Simulation summary

CdZn2O3 (Cc, monoclinic); DFT-r2SCAN; average electronic contribution to the dielectric constant 5.57
Cs3(BH4)(B12H12) (P23, cubic); DFT-r2SCAN; average electronic contribution to the dielectric constant 2.37
HgZnSe2 (P-4m2, tetragonal); r²SCAN+rVV10 and r²SCAN; average electronic contribution to the dielectric constant 9.16
half-Heusler HfRhAs; DFT-r2SCAN; average electronic contribution to the dielectric constant 15.92
Ba3ZnON2 (P4/mmm, tetragonal); DFT-r2SCAN; average electronic contribution to the dielectric constant 5.84
V2MoO8 (Cmm2, orthorhombic); r²SCAN+rVV10 and r²SCAN; average electronic contribution to the dielectric constant 5.85
Ba3CaTiWO9 (P6_3mc, hexagonal); DFT-r2SCAN; average electronic contribution to the dielectric constant 4.05
Cu2HgSiS4 (I-42m, tetragonal); DFT-r2SCAN; average electronic contribution to the dielectric constant 8.34
wurtzite GaSb (P63mc); r²SCAN+rVV10 and r²SCAN; average electronic contribution to the dielectric constant 13.95; vs experimental value: GaSb (zincblende, F-43m): electronic permittivity = 14.44 (4 K, infrared reflectivity)
NdTm3S6 (P21/m); DFT-r2SCAN; average electronic contribution to the dielectric constant 6.30; isotropic average of the static dielectric tensor 15.5; average polar optical phonon energy ħω_po 37 meV; mean phonon frequency 23 meV